When ordered Ta0.5Nb0.5B2 (Immm, orthorhombic) is calculated with RPA@r2SCAN, the ΔE vs. P6/mmm order is -3.016 meV/atom.